First-principles data

Compound  Case  Method  Remark  Entropy of reaction at 298 K and 1 bar [J/(mol K)]  Zero-point vibrational energy contribution to the heat of reaction [kJ/mol]
gas-phase ligand exchange Rh(hfac)(CO)2 + BH3 → RhH(CO)2 + BH2OC(CF3)(CHC(CF3)(O))  hfac: hexafluoroacetylacetonate  ωB97X-D3(BJ)  -  49.8  7.6
bimolecular gas-phase exchange Nb(CH3)2Cl3 + Al(CH3)3 → Nb(CH3)3Cl2 + Al(CH3)2Cl  -  ωB97X-D3(BJ)  -  4.8  -0.6
gas-phase abstraction Cu(P(CH3)3)Cp + NH2 → Cu(P(CH2)(CH3)2)Cp + NH3  -  ωB97X-D3(BJ)  -  13.0  3.0
gas-phase silylation reaction RhCl3 + Si2Cl6 → Rh(SiCl3)Cl2 + SiCl4  -  ωB97X-D3(BJ)  a ground state's spin is unsure  -6.5  1.4
the gas-phase addition MoO2(acac)2 + SiH2Cl2 → MoO(SiH2ClO)(acac)2Cl  acac: acetylacetonate  ωB97X-D3(BJ) (ωB97X-V for some structures)  -  -174.1  1.3
gas-phase silylation reaction WOF4 + Si2Cl6 → WO(SiCl3)F3 + SiCl3F  -  ωB97X-D3(BJ)  -  18.5  0.4
bimolecular gas-phase exchange RuHCl(CO)3 + AlH3 → RuH2(CO)3 + AlH2Cl  -  ωB97X-D3(BJ)  -  15.1  4.2
gas-phase conversion of Mo(OH)F5 to Mo(OH)2F4 via protonolysis by H2O with release of HF  -  ωB97X-D3(BJ)  -  -18.8  -0.6